compound & symmetry & system & method & electron work function [eV] \\
\hline
CuAl2-type Ta2Ni & I4/mcm & (211) surface, no spin & r2SCAN meta-GGA & 4.45 \\
RhMgSb (100) surface & F-43m, no. 216 & - & DFT (PBEsol) & 4.09 \\
epsilon-dititanium nitride (211) surface & - & - & r2SCAN meta-GGA & 3.36 \\
MoSi2-type Ti2Zn & I4/mmm & (110) surface & r2SCAN meta-GGA & 4.37 \\
rock-salt ScS & Fm-3m & (100) surface & DFT-LDA & 3.17 \\
Ni4LuAs2 (210) surface & P4_2/mnm, no. 136 & nonmagnetic calculation & r2SCAN meta-GGA & 3.89 \\
GaFe4Mn (12-32) surface & P-3m1, no. 164 & - & r2SCAN meta-GGA & 4.05 \\
Co5BaAs3 (112) surface & Cmcm, no. 63 & - & r2SCAN meta-GGA & 3.94 \\